Computed values

HSE06-D3(BJ)//r²SCAN+rVV10 run on fluorinated monoclinic ZrO2(-111), with 18.0 F per nm², reaction Zr(OiPr)2* + F* + iPrOH(g) → Zr(OiPr)3* + HF(g) at a top Zr atom (originally bonded to 6 F; already out on the surface, 6.4 Å from its lattice site), in a rebuilt form of the surface, 1.33 nm² cell (remark: not checked against measurements; includes a rearrangement of the surface; the surface has many rebuilt forms, and lower ones may exist; the surface is metastable, as it has a lower form) finished: reaction energy of the ligand's uptake = -0.03 eV
HSE06-D3(BJ)//r²SCAN+rVV10 run on amorphous form of HfOF2, reaction Hf* + F* + Hacac(g) → Hf(acac)* + HF(g) at a top Hf atom (originally bonded to 6 F), 1.39 nm^2 surface supercell (remark: not checked against measurements; one site of one small amorphous model) finished: reaction energy of the ligand's uptake = -0.66 eV